## TiN(001) on TiB(210) (FeB structure)
r2SCAN+rVV10 results
remark: the interface didn't stay intact
reversible work per unit area to separate the interface into two free surfaces: 2.14 J/m^2
adhesion work (no more than twice the surface energy of the metal): 2.14 J/m^2
Young–Dupré contact angle: 79 °
vertical distance across the interface: 1.38 angstrom

## TaN (10-10) [P-6m2]/PbS (100) [Fm-3m] interface
r2SCAN+rVV10 with HSE06 band edges results
remark: this method failed a lab check: a barrier's change between two metals on one substrate
Schottky barrier Φ_p: 0.10 eV

## Ta2N (10-10) [P-31m] on top of HfS3 (001) [P21/m]
r2SCAN+rVV10 results
shortest film–substrate distance: 2.52 angstrom
interface dipole barrier: -0.52 eV

## Nb (110) [Im-3m] on top of LaInO3 (100) [Pnma]
r2SCAN+rVV10 results
remark: this method failed a lab check: work of separation
work per unit area to separate the interface into two free surfaces: 3.11 J/m^2

## LaSF (001) [P4/nmm] on top of BaSnO3 (100) [Pm-3m]
r2SCAN+rVV10 results
work per unit area to separate the interface into two free surfaces: 1.30 J/m^2
shortest film–substrate distance: 2.46 angstrom
interface dipole barrier: 0.81 eV

## I-42d CdSnP2(110) on I-42d CdGeAs2(110)
r2SCAN+rVV10 results
reversible work per unit area to separate the interface into two free surfaces: 1.55 J/m^2
shortest cross-interface distance d_min: 2.33 angstrom
interface dipole potential step: 0.08 eV

## LaMg2 (110) [Fd-3m] on top of AlSb (110) [F-43m]
r2SCAN+rVV10 results
shortest film–substrate distance: 2.71 angstrom
interface dipole barrier: -1.23 eV

## film of InSiTe3 (0001) [P-31m] on CaO2H2 (0001) [P-3m1]
r2SCAN+rVV10 with HSE06 band edges results
VBO (film − the substrate): 0.57 eV
CBO (film − the substrate): -4.70 eV